At the MACE-MPA-0 (machine-learned potential) level, zinc-blende tungsten mononitride (remark: doubtful) shows a relative total energy (P63mc phase taken as zero) of 322.0 meV per atom.
At the RPA@r2SCAN level, 3C-carborundum (No. 216) shows a relative total energy (P63mc phase taken as zero) of -2.27 meV per atom.
At the revTPSS level, GaNiAgSc (No. 216) (remark: doubtful: it includes the strain energy of another functional's geometry) shows a relative total energy (P63mc phase taken as zero) of 34.59 meV per atom.
At the DFT-r2SCAN level, wurtzite zinc monosulfide (No. 186) (starting from the wurtzite structure) shows a relative total energy (P63mc phase taken as zero) of 1.97 meV per atom.